{"compound": "Zr2CN", "space_group": "C2/m", "method": "AM05", "density of electronic states g(E) within roughly 0.2 eV on either side of the Fermi level [states/eV per atom]": 0.255}
{"compound": "TiMoRu3Ni3", "space_group": "P4mm", "method": "BLYP", "density of electronic states g(E) within roughly 0.2 eV on either side of the Fermi level [states/eV per atom]": 0.785}
{"compound": "NbSrO2Se", "space_group": "P4/mmm", "method": "PW91", "density of electronic states g(E) within roughly 0.2 eV on either side of the Fermi level [states/eV per atom]": 0.309}
{"compound": "AlW3", "space_group": "Immm", "system": "+3.6% uniaxial strain along [001]", "method": "DFT-PBE", "density of electronic states g(E) within roughly 0.2 eV on either side of the Fermi level [states/eV per atom]": 0.681, "mean Fermi velocity ⟨vF⟩ [10⁵ m/s]": 3.877, "energy difference ΔE with respect to the unstrained lattice [meV atom⁻¹]": 15.77, "uniaxial tensile stress (negative in compression) [GPa]": 8.890}
{"compound": "WTiNa2O6", "space_group": "P4/mmm", "method": "DFT-r2SCAN", "density of electronic states g(E) within roughly 0.2 eV on either side of the Fermi level [states/eV per atom]": 0.065}
{"compound": "black arsenic", "method": "DFT-r2SCAN", "density of electronic states g(E) within roughly 0.2 eV on either side of the Fermi level [states/eV per atom]": 0.056}
{"compound": "InAgCoSb", "space_group": "Pmn21", "system": "on the lattice of CoAgAlSb", "method": "DFT-PBE", "density of electronic states g(E) within roughly 0.2 eV on either side of the Fermi level [states/eV per atom]": 0.532}
{"compound": "MoTiS4", "space_group": "P-6m2", "system": "-1% uniaxial strain along [1-100]", "method": "optB88-vdW", "remark": "doubtful", "density of electronic states g(E) within roughly 0.2 eV on either side of the Fermi level [states/eV per atom]": 0.171}
{"compound": "Ti2WHfC4", "space_group": "C2/m", "system": "+1.8% shear strain between [100] and [010]", "method": "DFT-PBE", "density of electronic states g(E) within roughly 0.2 eV on either side of the Fermi level [states/eV per atom]": 0.304, "energy difference ΔE with respect to the unstrained lattice [meV atom⁻¹]": 2.404, "shear stress τ [GPa]": 3.973}
{"compound": "Sn2Ge3Pb3", "space_group": "P3m1", "method": "DFT-PBE", "remark": "doubtful", "density of electronic states g(E) within roughly 0.2 eV on either side of the Fermi level [states/eV per atom]": 0.294}
{"compound": "BaPd2PAs", "space_group": "P4mm", "system": "+3% shear strain between [001] and [100]", "method": "revPBE", "density of electronic states g(E) within roughly 0.2 eV on either side of the Fermi level [states/eV per atom]": 0.364}
{"compound": "SiGe", "space_group": "P63/mmc", "method": "DFT-PBE", "density of electronic states g(E) within roughly 0.2 eV on either side of the Fermi level [states/eV per atom]": 0.353, "mean Fermi velocity ⟨vF⟩ [10⁵ m/s]": 11.78, "total energy per atom referenced to the wurtzite (B4) structure [meV atom⁻¹]": 299.6}